Simulation summary

compound; symmetry; case; theory; remark; result
fragmentation of surface-bound SiI2CH3 into surface-bound CH3 and SiI2 on the Si-terminated (021) plane of C49-type TiSi2 (a shortest, b longest); -; -; RPBE//rev-vdW-DF2; further bonds break past the saddle; E_a from the adsorbed reactant 1.80 eV
amorphous multicomponent oxide with In, Ga and Zn cations in a mole ratio of 5:1:6; -; "O atom (of a hydroxyl; neighbours Zn at 2.02 Å (which has 4 O), In at 2.13 Å (5 O), In at 2.52 Å (6 O); H at 1.014 Å; 1.01 Å from the defect) at interstitial H (charge +1; as a hydroxyl; nearest metals Zn at 2.5 Å, In at 2.5 Å, Ga at 2.6 Å, Zn at 2.7 Å and Zn at 3.0 Å)"; r2SCAN with half a core hole; "such values missed their lab check; a learned potential made the glass; includes a lasting rearrangement of the glass"; "O K-edge XAS onset shift vs. the same atom in the defect-free structure 1.99 eV; ΔE_centroid (O K-edge XAS, relative to the same atom without the defect) 1.65 eV"
HF-adsorbed anatase TiO2(101) (3.4 HF/nm², initially bare); -; removal of one surface atom as H2O(g), 1.16 nm² supercell; HSE06//r2SCAN+rVV10; "not checked against measurements; a rebuilt layer, which a real surface needn't reach; an upper bound"; energy of removal at the most favourable site found, using surface ligands where any are needed 0.86 eV
substitutional C on the Si site at the Si-terminated CoSi2(111)/N-terminated WC-type TaN(0001) coincidence interface; -; 1 solute per 0.86 nm², 7:12 surface unit cell match, twist angle 10.9°, TaN strain -2.2% and -2.2%; DFT-PBEsol; "the same calculation in r2SCAN missed its lab check; an idealized interface, with no sites tried inside the TaN; a lower structure may exist; the clean interface may be only metastable; the conductor would break within itself first; the fracture surfaces are metastable"; Rice-Wang ΔW_sep per solute, solute retained on the cleaved CoSi2 surface (< 0 embrittling) 0.23 eV
Si; -; Sn–vacancy defect pair (SnSi–VSi), charge state -1, total spin 1/2, point group close to C2h; r2SCAN on HSE06 geometries; sensitive to the k-mesh; "net spin magnetization summed over all Si sites 1.01 electrons; net spin magnetization summed over all Sn sites -0.01 electrons"
H transfer from Ru(acac)2* to the Ru(0001) surface to give Ru(CH3C(O)CHC(CH2)O)(acac)* + H*; -; acac: acetylacetonate; harmonic transition-state theory on r2SCAN+rVV10//rev-vdW-DF2; the same calculation in rev-vdW-DF2 missed its lab check on barriers; "log10 k_fwd (s⁻¹) at 200 °C 12.7; log10 k_fwd (s⁻¹) at 300 °C 12.8; log10 k_fwd (s⁻¹) at 400 °C 12.9; log10 of the backward rate constant in site⁻¹ s⁻¹ at 300 °C and unit coverages 4.4"
amorphous SiO2 surface carrying 4.1 × 10¹⁴ OH/cm²; -; band of the antisymmetric C-H stretch of CH3 bonded to Si (2 modes per cell) at the reacting site after the step O-H* + SiMe2(NMe2)2 → O-SiMe(NMe2)2* + CH4, 1.5 nm² surface cell; rev-vdW-DF2; "not checked against measurements; one small patch, and a learned potential made the glass; the product may have lower forms"; infrared intensity I_⊥ (per cell, field perpendicular to the surface plane) 2.3 km/mol
the gas-phase ligand exchange MoCl5 + Si2H6 → MoHCl4 + SiH3SiH2Cl; -; -; ωB97X-D3(BJ); -; "change in entropy from reactants to products at 298 K and 1 bar 29.1 J/(mol K); ZPE contribution to the enthalpy of reaction 2.3 kJ mol⁻¹"
gas-phase reaction FeCp2 → FeCp + Cp; -; -; a collision-limit estimate on ωB97M-V//PBE0-D3(BJ); "not checked against measurements; unsure, as CCSD(T) disagrees; a ground state's spin is unsure"; "log10 of the upper limit to the high-pressure-limit rate constant (s⁻¹) at 200 °C -23.1; log10 of the upper limit to the high-pressure-limit rate constant (s⁻¹) at 300 °C -15.0; log10 of the upper limit to the high-pressure-limit rate constant (s⁻¹) at 400 °C -9.4"
Σ3 (112) symmetric tilt grain boundary about the [1-10] axis in CsCl-type RuAl, with Ta substituting for Ru; -; GB solute coverage = 4.59 atoms nm⁻²; LAK + Landauer transport; "the same calculation in r2SCAN missed its lab check on pure metals' clean boundaries; the solute changed the boundary's structure; may not be converged"; "ΔRA relative to the clean boundary 1.11 fΩ m²; area-specific resistance 1.81 fΩ m²; mean electron reflectivity 71.2 %; G/A (Landauer) 0.3932 ×10¹⁵ S/m²"
reaction Mo(N(CH3)2)4(g) + 4 SiH3Cl(g) → MoSi2(s) + 4 CH3NCH2(g) + 2 SiCl2(g) + 8 H2(g); -; -; RPBE//rev-vdW-DF2; this method missed its lab check, putting depositions too far uphill; "electronic contribution to the reaction energy 3.51 eV; reaction free energy ΔG(T = 200 °C, p_i = 1 bar for each gas) -3.07 eV; reaction free energy ΔG(T = 300 °C, p_i = 1 bar for each gas) -4.24 eV; reaction free energy ΔG(T = 400 °C, p_i = 1 bar for each gas) -5.42 eV"
amorphous multicomponent oxide with In, Ga and Zn cations in a mole ratio of 1:3:6; -; "O atom (bonded to 2 Ga and 1 Zn; 3.94 Å from the defect) at an O vacancy holding two H (charge 0; as two H on metals; the missing O was bonded to 1 In, 1 Ga and 1 Zn; nearest metals Ga at 2.2 Å, Zn at 2.2 Å, In at 2.3 Å, Zn at 3.3 Å and Zn at 3.5 Å)"; LAK on r2SCAN geometries; "such values missed their lab check; a learned potential made the glass"; C_Q (e²qQ/h) of ¹⁷O 5.31 MHz
amorphous-phase In2O3; -; In atom (bonded to 6 O at 2.13 to 2.30 Å), sample 1, generated by quenching, no defect introduced; DFT (r2SCAN); "such values missed their lab check, which had only other elements; a learned potential made the glass"; "C_Q(¹¹⁵In) 104 MHz; asymmetry η_Q of the quadrupole coupling tensor 0.50"
SiH3(NMe2) adsorbed on bare TiN(100); -; adsorbed without dissociation, 0.86/nm²; r2SCAN+rVV10; this method missed its lab check; energy of adsorption, negative when adsorption is favorable -1.83 eV
isolated neutral Ag–Cs atom pair; -; lowest-lying state found, central collision (b = 0), energy in the centre-of-mass frame; scalar-relativistic ωB97M-V; not checked against measurements; "closest-approach distance at 1 eV 2.236 Å; closest-approach distance at 3 eV 2.063 Å; closest-approach distance at 10 eV 1.796 Å; closest-approach distance at 30 eV 1.528 Å; closest-approach distance at 100 eV 1.238 Å; closest-approach distance at 300 eV 0.992 Å"
In1 Sb1; -; Y at the In position (YIn), dopant-favourable growth limit, (Δμ_Y, Δμ_In) = (-2.82, -0.41) eV with respect to the elements; r2SCAN+rVV10 with HSE06 band edges; "an unsure finite-size correction; not checked against measurements"; "E_form at the VBM (q = 0) 1.74 eV; defect formation energy E^f for a mid-gap Fermi level 1.74 eV"
amorphous In-Zn oxide (In:Zn = 1:3); -; "O atom (of a hydroxyl; neighbours Zn at 2.02 Å (which has 4 O), In at 2.23 Å (6 O), In at 2.50 Å (6 O); H at 0.993 Å; 0.99 Å from the defect) at interstitial H (charge +1; as a hydroxyl; nearest metals Zn at 2.1 Å, Zn at 2.4 Å, In at 2.6 Å, In at 2.7 Å and Zn at 2.7 Å)"; HSE06 on r2SCAN geometries; "such values missed their lab check; a learned potential made the glass; includes a lasting rearrangement of the glass"; "C_Q (e²qQ/h) of ¹⁷O -3.86 MHz; asymmetry η_Q of the quadrupole coupling tensor 0.71"
beta-Ga2O3; C2/m; C on O's site, charge +3, spin 1/2, on the O site with 3 Ga at a mean 1.91 Å, about C1 symmetry, nucleus: Ga with 5 O at 1.88 to 2.04 Å, 2.48 Å from the atom with the most spin; DD-PBE0 on HSE06 geometries; this charge is never the stable one; "⁶⁹Ga nuclear quadrupole coupling eQV_zz/h 24.3 MHz; net unpaired spin inside the atomic Voronoi polyhedron 0.028 electrons"
reaction AlH3(N(CH3)3)* → AlH3* + N(CH3)3* on Al-terminated θ-CuAl2(001) precovered with 2.2 dmap per nm²; -; 1.83 nm² cell, dmap: 1-dimethylamino-2-propoxide; harmonic transition-state theory on r2SCAN+rVV10//rev-vdW-DF2; "the same calculation in rev-vdW-DF2 missed its lab check on clean surfaces' barriers; the surface itself rearranges; no saddle, and the path may rise further; may be too fast, as any rise to the separated fragments isn't counted"; "log10 k_fwd (s⁻¹) at 200 °C 11.6; log10 k_fwd (s⁻¹) at 300 °C 12.0; log10 k_fwd (s⁻¹) at 400 °C 12.3; log10 of the unblocked reaction probability per gas-surface encounter at 300 °C (no blocking by the layer) 0.0"
amorphous In-Ga-Zn oxide (In:Ga:Zn = 1:1:2); -; "O atom (bonded to 1 Ga and 2 Zn; 3.30 Å from the defect) at an O vacancy (charge 0; the missing O was bonded to 2 Ga and 1 Zn; nearest metals Ga at 1.5 Å, Ga at 1.8 Å, Ga at 3.2 Å, Zn at 3.3 Å and Zn at 3.4 Å)"; DFT (r2SCAN); "not checked against measurements; a learned potential made the glass; includes a lasting rearrangement of the glass; with the core hole its sign may differ"; "O 1s binding energy shift without final-state effects, relative to the O average in the defect-free film -0.14 eV; initial-state ΔBE(O 1s) vs. the same atom without the defect -0.05 eV"
polar orthorhombic (Pca21) ZrO2 with Mg on 3.12% of the cation sites and compensating vacancies on 1.56% of the O sites; -; clamped to the polar phase's (001) plane at 0% biaxial strain, in its own lowest orientation, one quasi-random Zr31MgO63 cell; DFT-PBEsol; not checked against measurements; "shortest cell edge in the pseudocubic setting 5.049 Å; intermediate pseudo-cubic cell parameter 5.081 Å; largest of the three pseudocubic cell lengths 5.248 Å"
elementary step Ni(CH2CHCH2)2* → Ni(CH2CHCH2)* + CH2CHCH2* on NiSi(111) with mixed Ni/Si termination; -; -; harmonic transition-state theory on r2SCAN+rVV10//rev-vdW-DF2; the same calculation in rev-vdW-DF2 missed its lab check on barriers; "log10 k_fwd (s⁻¹) at 200 °C 6.3; log10 k_fwd (s⁻¹) at 300 °C 7.4; log10 k_fwd (s⁻¹) at 400 °C 8.1; log10 of the backward rate constant in site⁻¹ s⁻¹ at 300 °C and unit coverages -8.0; common logarithm of the reaction probability per molecule striking the surface from the gas at 300 °C 0.0"
freestanding (001)-oriented monoclinic HfO2 (P21/c) thin film with a thickness of 6 cation layers; -; adsorbate density 1 NH3/26 Å² on each face; one-shot HSE06 on r2SCAN+rVV10 orbitals and geometries; not checked against measurements; "surface energy γ (mean of both faces, relative to the crystal and free NH3 at 0 K) 0.84 J/m2; E_rel w.r.t. monoclinic P21/c bulk and NH3(g) at 0 K 230.1 meV per cation; reaction energy per NH3 taken up by the bare film (negative if exothermic) -1.280 eV"
Al in place of Hf paired with a vacancy of O at the 180° domain wall on (100) in polar orthorhombic (Pca21) Hf0.5Zr0.5O2; -; with the tetragonal pattern kept and the polar layers in register, cations ordered in planes that alternate along c, charge +1, defect at (0, 0, 0) and (0.25, -0.25, -0.25) of the non-polar parent's cell, 3-fold O site, one defect per 51 Å² of wall; r2SCAN on r2SCAN+rVV10 geometries; "not checked against measurements; the wall slides freely from some places; the fixed cell favours places midway through a step; the wall is held partway through a step, so it depends on the defects' spacing; uncorrected for its images' field, which can attract the wall"; E_b to the domain wall (positive if attractive) 0.392 eV
gaseous SiH3Cl; -; -; PBE0-D3(BJ); -; "R(Si-H), central atom-ligand 1.480 Å; R(Si-Cl), central atom-ligand 2.055 Å; q_IAO of the central Si 0.70 e; Bader partial charge on the Si centre 2.76 e"
a single Cu adatom on one layer of pseudomorphic Co on Cu(100); -; -; RPBE; "the same calculation in r2SCAN+rVV10 missed its lab check on metal adatoms; the added element's arrangement is assumed"; energy of adsorption from the free atom (negative for stable adsorption) -2.938 eV
Hf0.5Zr0.5O2:Cr (Pca2₁, 6.25% cation-site substitution, 1.56% of O sites vacant for charge balance); -; unstressed, one Hf15Zr15Cr2O63 SQS, uniform polarization inversion, SA-type oxygen displacement across the cation planes, Pbcm structure on the path; DFT-PBEsol; not checked against measurements; "ferroelectric switching barrier 185.4 meV per formula unit; energy of the polarization-reversed state with respect to the starting state, for a fixed dopant arrangement 27.6 meV per formula unit; P_s along c (ΔP/2) 73.7 μC/cm2"
Co1 Si2; Fm-3m, #225; freestanding 0.61-nm-thick (111)-oriented thin film, conduction along [1-21] at 300 K, slab of 6 atomic layers cleaved to leave Si 0.77 Å above the underlying Co plane on each face, ordered array of 8.2 H adatoms per nm² on the upper face; RPBE on rescaled r2SCAN geometries; not checked against measurements; "ballistic conductance per unit width 4.10 G₀/nm; ballistic conductance per unit area 0.511 ×10¹⁵ S/m²; ballistic conductance per area normalized to the bulk value 0.641; relative conductivity σ/σ_bulk (constant-τ approximation, same τ for both) 0.675; fraction of the adsorbate-free film's ballistic conductance along the same lattice direction 0.508"
Ga1 In1 O4 Zn1; P2/m, #10; Zn antisite on the In site (ZnIn), ordered-cation model, ground-state structure for each q; DFT (r2SCAN); not checked against measurements; relaxation volume in charge state 0 -5.7 Å³
clean (110) surface of tungsten; -; "reaction Mo(CO)6 → Mo(CO)5* + CO* at a full inhibitor layer of trimethoxy(propyl)silane (bound by Si(nPr)(OMe)3 → SiC5H13O2* + CH2O* + ½ H2; 2.0 per nm²), surface cell area 1.48 nm²"; r2SCAN+rVV10; "not checked against measurements; other bonds change too; the inhibitors move aside, over an unknown barrier"; ΔE_rxn (separated reactants → adsorbed products) -1.92 eV
gas-phase dissociative ionization e⁻ + WCl5(NCMe) → WCl5⁺ + MeCN + 2 e⁻; -; NCMe: acetonitrile; PBE0-D3(BJ)//ωB97X-D3(BJ); not checked against measurements; thermochemical threshold at 0 K 9.40 eV
Mg solute atom at the [1-10]-axis Σ3 symmetric tilt CSL boundary on the (112) plane of bcc Mo; -; 1 solute atom per 0.73 nm²; DFT (r2SCAN); this method missed its lab check; solute segregation energy to the lowest-energy site from a substitutional site in bulk Mo (negative if bound) -0.02 eV